We ran harmonic transition-state theory on optB88-vdW//rev-vdW-DF2 on the reaction Ir(MeCp)(cod)* → Ir(MeCp)* + cod* on Ir(111) precovered with 3.7 NH per nm² (1.61 nm² cell, cod: 1,5-cyclooctadiene) (remark: the same calculation in rev-vdW-DF2 missed its lab check on clean surfaces' barriers; the layer has a lower arrangement that the search missed; the layer rearranges into a higher form than its reference, and a lower one may exist; the search may have missed a lower arrangement of the layer; the path may rise further; only an estimate, as no saddle converged; may be too fast, as any rise to the separated fragments isn't counted) and found that its log10 of the forward rate constant in s⁻¹ at 200 °C is -12.5, its log10 of the forward rate constant in s⁻¹ at 300 °C is -7.9, its log10 of the forward rate constant in s⁻¹ at 400 °C is -4.6 and its log₁₀ of the reaction probability per gas-surface collision at 300 °C, without blocking by the layer is -15.0.